Calculated properties

compound & space group & case & functional & volume [Å³/atom] \\
\hline
HfMoN₂ & P3̄m1 & biaxial ε_∥ = +1.6%, (101̄0) plane & GGA-PBE & 11.3 \\